DFT results

At the HSE level, Be on Hf's site in HfZrO4 (space group P21) (an ordered alloy) (remark: this charge state isn't settled) shows a closest beryllium–oxygen distance, charge state +4 of 1.59 angstrom, a beryllium displacement from the lattice site in the +4 charge state of 0.85 angstrom, a closest beryllium–oxygen distance, charge state +2 of 1.67 angstrom, a beryllium displacement from the lattice site in the +2 charge state of 0.75 angstrom, a closest beryllium–oxygen distance, charge state +1 of 1.59 angstrom and a beryllium displacement from the lattice site in the +1 charge state of 1.00 angstrom. According to HSE, substitutional Be on the La site in rhombohedral perovskite AlLaO₃ has a closest beryllium–oxygen distance, charge state +1 of 1.65 angstrom, a beryllium displacement from the lattice site in the +1 charge state of 1.21 angstrom, a closest beryllium–oxygen distance, charge state -1 of 1.55 angstrom and a beryllium displacement from the lattice site in the -1 charge state of 1.38 angstrom. According to DD-RSH-CAM, Be on Ba's site in tetragonal BaTiO3 (space group P4mm) (remark: the perfect host is probably unstable at 0 K; this charge state isn't settled) has a closest beryllium–oxygen distance, charge state +2 of 1.52 angstrom, a beryllium displacement from the lattice site in the +2 charge state of 1.50 angstrom, a closest beryllium–oxygen distance, charge state 0 of 1.70 angstrom and a beryllium displacement from the lattice site in the 0 charge state of 1.61 angstrom.